First-principles data

formula, system, theory, remark, vertical emission energy if radiative (electron capture at charge +3) [eV], vertical photoionization energy (electron release from charge +2) [eV]
monoclinic HfO₂, "Te_{O}, O site surrounded by 4 Hf atoms averaging 2.20 Å away, m_tot(q = +3) = 1 μB, m_tot(q = +2) = 0 μB, q = +2 not in its ground-state configuration", DFT-HSE06, it has rearranged away from the named sites; one charge is never the lowest (negative U); such energies were too low in their lab check, 2.01, 4.52